* chalcopyrite CuBS2, point defect V_{Cu}^0: PBEsol change in total supercell magnetisation on introducing a vacancy 0.00 μ_B
* GaNbO4 in C2/m: r2SCAN density ρ 5.03 g/cm^3, ΔE vs. competing phases -11 meV atom⁻¹, cohesive energy per atom 5.97 eV atom⁻¹
* Sr3Ir in Pnma: optB86b-vdW density ρ 5.55 g/cm^3, ΔE vs. competing phases 4 meV atom⁻¹, electronic density of states at the Fermi level N(E_F) 0.57 per eV per atom
* FeCo8 in I4/mmm: r2SCAN net magnetization 1.94 μB/atom
* PuSn2 in I41/amd: r2SCAN modulus of elasticity in shear 29 GPa, modulus of elasticity 75 GPa
* CdIn5O8 (111) in F-43m: r2SCAN non-dissociative H2 adsorption energy with the r2SCAN functional -0.12 eV
* CaPt3Si2 in C2/m: r2SCAN B_0 142 GPa
* Nb2W5Mo5 in C2/m: r2SCAN density ρ 13.64 g/cm^3, ΔE vs. competing phases 10 meV atom⁻¹, cohesive energy per atom 6.80 eV atom⁻¹, electronic density of states at the Fermi level N(E_F) 0.43 per eV per atom